| compound | space group | system | method | remark | net spin moment [μB per atom] |
|---|---|---|---|---|---|
| LaCo2SiP | I4mm | - | DFT (PBEsol) | - | 0.22 |
| CoSb2F12 | P-1 | 2D sheet, 2 layers thick | DFT-LDA | - | 0.20 |
| Fe3CoPtNi5 | Pm | - | TASK | - | 1.48 |
| FePd6Zn5 | C2/m | (100) face, 19.6 Å thick layer | r2SCAN meta-GGA | - | 0.30 |
| BaTiNiAs2 | I-4m2 | (100) surface, 10.0 Å film | r2SCAN+rVV10 | - | 0.13 |
| VAlF5 | Immm | - | HSE06 hybrid DFT | - | 0.43 |
| Co5CuAl6 | Cmmm | (010) face, 18.2 Å thick layer | DFT (PBEsol) | - | 0.01 |
| PdNi3 | R-3m | (10-10) face, 5.2 Å thick layer | DFT (PBEsol) | - | 0.64 |
| Cr2FeAl | F-43m | (110) surface, 6.0 Å film | optB86b-vdW | doubtful | 0.46 |
| Co2Ni8Zn | C2/m | (100) face, 6.1 Å thick layer | r2SCAN meta-GGA | - | 0.86 |
| CsMnInCl6 | P312 | (11-20) face, 9.8 Å thick layer | r2SCAN+rVV10 | - | 0.56 |
| Fe4CoPdNi2 | I4mm | (100) surface, 3.6 Å film | r2SCAN meta-GGA | - | 2.06 |
| Y2MnAsO8 | I-4m2 | (100) face, 7.1 Å thick layer | r2SCAN+rVV10 | - | 0.17 |
| ErPt | Pnma | - | r2SCAN meta-GGA | - | 1.45 |
| Cu3NiO4 | Fmmm | - | HSE06 hybrid DFT | - | 0.38 |
| Y6CoBr10 | P-1 | - | HSE06 hybrid DFT | - | 0.06 |
| MnCo2Ni2Pt3 | Cm | - | DFT (PBEsol) | - | 1.21 |
| LaCr2P2 | I4/mmm | (101) surface, 10.7 Å film | rev-vdW-DF2 | doubtful | 0.32 |
| CuFeSb | P4/nmm | (100) face, 9.6 Å thick layer | DFT (PBEsol) | - | 0.77 |
| ZrTiCu | - | slab cut parallel to the (110) plane, thickness ≈ 9 Å, Li substituted for the outermost Cu | HSE06 hybrid DFT | - | 0.40 |
| VCo4Al5 | P4/mmm | (101) face, 8.3 Å thick layer | DFT (PBEsol) | - | 0.23 |
| TaCo3 | I4/mmm | (100) face, 3.6 Å thick layer | HSE06 hybrid DFT | - | 1.03 |
| DyCuAs2 | P4/nmm | (100) face, 3.9 Å thick layer | DFT (PBEsol) | - | 1.14 |
| Sr2SnRuO6 | C2/m | - | MGGAC | - | 0.20 |
| A-type Gd2O3 | - | (11-20) face, 5.6 Å thick layer | r2SCAN meta-GGA | - | 2.80 |
| Rb2RuCl4Br2 | I4/mmm | - | HSE06 hybrid DFT | - | 0.22 |
| MnCo5Ga4 | P4/mmm | - | r2SCAN+rVV10 | doubtful | 0.48 |
| Mn2Ni4Au2N | I4/mmm | - | DFT (PBEsol) | not the ground state | 0.91 |
| GdAl2Si2 | P-3m1 | (11-20) face, 4.2 Å thick layer | DFT (PBEsol) | - | 1.40 |
| Mn3Au4 | I4/mmm | - | r2SCAN meta-GGA | not the ground state | 1.84 |
| CeOBiS2 | P4/nmm | - | vdW-DF2 | - | 0.14 |
| D019 Co3Pt | P6_3/mmc | (0001) face, 6.1 Å thick layer | r2SCAN+rVV10 | - | 1.56 |